{"compound": "the third transition state in the aqueous cleavage of the In-As bond of In(OH)2(H2O)-AsH2 (a cluster model of InAs) by HBr", "system": "3 further explicit waters, etchant at 1 mol/L, its parts already together, a path on which the metal first binds the new group; at this point: In-As breaks", "method": "ωB97M-V/SMD//B3LYP-D4", "In-As WBO (bond to leaving group)": 0.14, "intrinsic atomic orbital (IAO) charge of the departing arsenic [e]": 0.15}
{"compound": "hydroxyl-covered (0001) face of alpha-Al2O3 with 15.3 bridged OH groups/nm²", "system": "band of the Al-O stretch of OH bonded to two Al (3 modes per cell) at the reacting site after the step O-H* + HfI4 → O-HfI3* + HI, cell area 1.4 nm²", "method": "DFT (PBEsol)", "remark": "the product may have lower forms", "mean bond distance of the stretching bonds [Å]": 1.816}
{"compound": "clean Si(001)-2×1", "system": "band of the wag of SiH2 bonded to Ge and Si (mixed with the twist of SiH2 bonded to Ge and Si; one mode per cell) at the reacting site after the step Si2H6(g) → Si2H5* + H* (at the two atoms of one dimer (bare Si and bare Ge)), 2.4 nm² cell", "method": "DFT (PBEsol)", "remark": "not checked against measurements; the product may have lower forms", "infrared intensity per cell for polarization perpendicular to the surface [km/mol]": 1.8}
{"compound": "Ir(acac)3 adsorbed on Ir(211) precovered with 5.5 CO per nm²", "system": "1.82 nm² cell, acac: acetylacetonate", "method": "optB88-vdW//rev-vdW-DF2", "remark": "the same calculation in rev-vdW-DF2 missed its lab check on clean surfaces", "E_ads (negative if bound) [eV]": -2.30, "change in adsorption energy relative to the clean surface (positive = weaker binding) [eV]": 1.03}
{"compound": "wurtzite AlN", "space_group": "P6_3mc", "system": "Mg–Zn complex (Mg_Al–Zn_Al), charge 0, spin 1, about Cs symmetry, nucleus: N with 2 Al at 1.88 Å, 1 Mg at 2.06 Å and 1 Zn at 2.06 Å, with the most spin", "method": "r²SCAN on HSE06 geometries", "remark": "in a test radical the isotropic part was over 25% off the all-electron value", "¹⁴N isotropic hyperfine coupling constant [MHz]": 16.0, "dipolar hyperfine coupling T of ¹⁴N (A∥ = A_iso + 2T) [MHz]": 11.2}
{"compound": "clean monoclinic HfO2(-111)", "system": "reaction H2 → H* + H* (dissociative adsorption), 1.31 nm² supercell", "method": "HSE06-D3(BJ)//r²SCAN+rVV10", "remark": "not checked against measurements", "initial-state adsorption energy ΔE_ads (negative if energetically favourable) [eV]": -0.21, "energy change on forming the product from the separated reactants [eV]": 0.08, "ΔE_r (separated reactants → product) at the best site found [eV]": -0.02}
{"compound": "intermediate minimum on the potential energy surface for the gas-phase oxidative addition Mo(CH2CHCHCH2)2 + H2 → MoH2(CH2CHCHCH2)2", "system": "triplet state, old and new bonds both present", "method": "ωB97X-D3(BJ)", "length of the H-H bond cleaved in the reaction [Å]": 0.81, "Mayer index for the H–H bond that undergoes scission": 0.73, "bond distance d_Mo–H of the shorter bond created by the reaction [Å]": 1.95, "Mayer BO of the shorter Mo-H bond created by the reaction": 0.22, "Mo–H distance for the longer bond formed in the reaction [Å]": 1.96, "MBO of the longer Mo–H bond formed by the reaction": 0.24}
{"compound": "amorphous In-Zn oxide (In:Zn = 1:5)", "system": "O atom (neighbours Zn at 1.96 Å (which has 4 O), Zn at 1.99 Å (4 O), Zn at 2.00 Å (4 O), In at 2.12 Å (5 O)), defect-free, quenched sample 5, 1 eV broadening, energy scale calibrated to ZnO's measured peak", "method": "r²SCAN with a full core hole", "remark": "not checked against measurements; a learned potential made the glass", "cross section at the 1st of 2 maxima in the O K-edge NEXAFS spectrum [Mb]": 0.82, "maximum cross-section σ_max of O K-edge absorption peak 2 of 2 [Mb]": 0.79}